Computed values

[r2SCAN] LiIn2AsSe2 (I-4m2): magnetization M = 0.00 Bohr magnetons per atom
[r2SCAN+U] Cs3NiO3 (C2/m): magnetization M = 0.00 Bohr magnetons per atom
[r2SCANh] As2Ga2GeSe2Si2 (C2): magnetization M = 0.00 Bohr magnetons per atom
[r2SCANh] LaWN3 (R3c): magnetization M = 0.00 Bohr magnetons per atom